DFT results

Within DFT (r2SCAN), the MoSi2-type AlAu2(101) surface (15.6 Å film) is found to have a work function of 4.77 eV. Hf3Zn2Pb [P4/mmm] was studied in HSE12s, where its volume equals 20.0 Å³/atom. Within hybrid DFT (HSE06), Pb11SnAgCuNi6 [Pm] is found to have a volume of 21.8 Å³/atom. Within r²SCAN+rVV10, the Pt2GeSn(100) surface [Pmmn] (11.9 Å film) (remark: doubtful: it includes the strain energy of another functional's geometry) is found to have a surface energy of 1.32 J/m2. Within hybrid DFT (HSE06), the AlGaHf(100) surface [P4/nmm] (9.6 Å film) is found to have a work function of 4.24 eV. Within DFT (PBEsol), a neutral vacancy on the Au sublattice (V(Au)) in Cu2AgAu2Pd2 [C2/m] (28-atom cell, from the pure elements) is found to have a formation energy of 1.46 eV. Within r²SCAN+D3(BJ)-ATM, the MoSc2O6(001) surface [P42/mnm] (13.9 Å film) is found to have a calculated band gap of 2.08 eV. As measured, undoped Ca2Sn (Pnma) has a band gap of 0.9 eV (298 K). Within evGW0@r²SCAN, Si on the Sn site (Si(Sn)) in cubic dicalcium stannide [Fm-3m] (1 in 8) is found to have a calculated widest gap near the Fermi level of 0.886 eV and a calculated gap between filled and empty levels of 0.886 eV. Within DFT (PBEsol), a (110)-oriented film of Al2NiPt (about 8 Å thick, with Ti for the outermost Al) is found to have a work function of 4.14 eV. A neutral native Cl interstitial (Cl(i)) in NiMnCl6 [P-31m] (24-atom cell) was studied in LC-ωPBE, where its calculated widest gap near the Fermi level equals 6.869 eV, its calculated gap between filled and empty levels equals 6.869 eV, its net spin moment of the cell equals 16 μB and its largest spin moment on one atom equals 3.735 μB. Within DFT (PBEsol), In on the Al site (In(Al)) in Al2SrSe4 [Cccm] (1 in 16) is found to have a substitution energy of 1.07 eV. Ca3Mg2Ag [P4/mmm] was studied in DFT (r2SCAN), where its density of states within about 0.4 eV of the Fermi level equals 0.706 states/eV per atom. Within PET-MAD-S 1.6 (machine-learned potential), a neutral vacancy on the Zr sublattice (V(Zr)) (site 2 of 2) in Zr3MgN [Pmmm] (30-atom cell, from the pure elements) is found to have a formation energy of 2.92 eV. Within DFT (PBEsol), Zn on the Ga site (Zn(Ga)) in GaPt4Si [P4/mmm] (1 in 4) is found to have a substitution energy of 0.70 eV. Within PBEsol+DMFT, L12 trinickel aluminide is found to have a largest lasting moment of a d shell in the paramagnet of 0.150 μB and a largest instantaneous moment of a d shell of 0.998 μB. Within r²SCAN+rVV10, Mn on the Pd site (Mn(Pd)) in PdTe5 [P2/m] (1 in 4) (remark: doubtful: it includes the strain energy of another functional's geometry) is found to have a substitution energy of 0.04 eV. Within DFT (r2SCAN), Al on the Ge site (Al(Ge)) in Au7K4Ge2 [R-3m] (1 in 4) is found to have a density of states within about 0.4 eV of the Fermi level of 0.233 states/eV per atom. A neutral vacancy on the Y sublattice (V(Y)) in AlTaY [P4/nmm] (24-atom cell, from the pure elements) was studied in DFT (r2SCAN), where its formation energy equals 3.62 eV. ZnIr4La2Ge3 [P-4m2] was studied in r²SCAN+rVV10, where its density of states within about 0.4 eV of the Fermi level equals 0.510 states/eV per atom. CsCl2 [I4/mmm] was studied in DFT (r2SCAN), where its lattice constant a equals 4.775 Å and its lattice constant c equals 20.76 Å. Mn5Si [P4/mmm] was studied in MACE-MPA-0 (machine-learned potential), where its elastic constant C44 equals 136.2 GPa, its Poisson's ratio (Hill average) equals 0.288, its longitudinal speed of sound in a polycrystal equals 6.029 km/s, its transverse speed of sound in a polycrystal equals 3.291 km/s and its elastic Debye temperature equals 493.8 K. FePd3 [I4/mmm] was studied in DFT (r2SCAN), where its lattice constant a equals 3.880 Å and its lattice constant c equals 7.645 Å. Pb5STe4 [R-3m] was studied in hybrid DFT (HSE06), where its lattice constant a equals 4.528 Å, its lattice constant c equals 55.47 Å, its density equals 7.984 g/cm³, its mean distance to the nearest neighbour equals 3.182 Å and its shortest distance between two atoms equals 3.046 Å. Within SCAN+rVV10, the (110) surface of Zr2MoAu [P4/mmm] (4.8 Å film) (remark: doubtful: it includes the strain energy of another functional's geometry) is found to have a surface energy of 1.97 J/m2.